Computed values

Q: What does r²SCAN give for chalcopyrite magnesium germanium diphosphide?
A: The formation energy is -0.40 eV/atom.

Task: estimate the r²SCAN result for LiAsP2O7 (space group C2).
Answer: formation energy -2.06 eV/atom

Q: What does r²SCAN give for Pt2MgBaO6 (space group P-31m)?
A: The formation energy is -1.65 eV/atom.

Task: estimate the r²SCAN result for Na5C2N7 (space group I4/mmm).
Answer: formation energy -0.45 eV/atom

Task: estimate the HSE result for BeAl2SiN4 (space group I-42m).
Answer: formation energy -1.36 eV/atom

Q: What does r²SCAN give for CuAl2-type iron digermanide?
A: The formation energy is 0.10 eV/atom.

Q: What does r2SCAN+rVV10 give for Pb4AsP3 (space group R-3)?
A: The formation energy is -0.04 eV/atom.

Task: estimate the r²SCAN result for GaFe2 (space group Cmmm).
Answer: formation energy -0.10 eV/atom

Q: What does r²SCAN give for Ir3ScB (space group Pm-3m)?
A: The formation energy is -0.70 eV/atom.

Q: What does r²SCAN give for VNbO5 (space group Pnma)?
A: The formation energy is -2.72 eV/atom.

Q: What does r2SCAN+rVV10 give for Sb2TeO8 (space group P21/c)?
A: The formation energy is -1.32 eV/atom.

Q: What does r²SCAN give for Sn12Pt4Ca (space group Im-3)?
A: The formation energy is -0.39 eV/atom.

Q: What does r2SCAN+rVV10 give for SbTe (space group P-3m1)?
A: The formation energy is -0.11 eV/atom.

Q: What does r²SCAN give for In3S4 (space group Cm)?
A: The formation energy is -0.71 eV/atom.

Q: What does r²SCAN give for BaBC7 (space group Amm2)?
A: The formation energy is -0.17 eV/atom.

Q: What does r²SCAN give for IrP2 (space group Pbca)?
A: The formation energy is -0.80 eV/atom.